{"compound": "monoclinic W4S2Te3Se3", "space_group": "Pm, #6", "method": "HSE06 hybrid DFT", "calculated energy gap [eV]": 1.18}
{"compound": "hexagonal ZrBaAs2", "space_group": "P63/mmc, #194", "system": "-0.5% biaxial strain in the (10-10) plane", "method": "r2SCAN meta-GGA", "calculated energy gap [eV]": 0.00}